Simulation summary

formula; system; functional; remark; initial-state Ga 1s core-level binding energy shift relative to the Ga average in the defect-free film [eV]; change in the atom's initial-state Ga 1s binding energy on introducing the defect [eV]
InGaZnO₄ (amorphous, quench rate = 3 K/ps); "Ga atom (bonded to 5 O; to 4 O without the defect; 2.66 Å from the defect) at interstitial H (charge -1; as a hydroxyl; nearest metals Zn at 2.5 Å, Zn at 2.6 Å, Ga at 2.7 Å, Zn at 2.8 Å and Ga at 3.2 Å)"; DFT-r2SCAN; "not checked against measurements; a learned potential made the glass; metals trap two of the electrons, and in HSE06 such forms are almost never as stable as charge +1; includes a lasting rearrangement of the glass; without the cell's charged background, about 0.2 eV higher per unit of positive charge; with the core hole its sign may differ"; 0.55; 0.46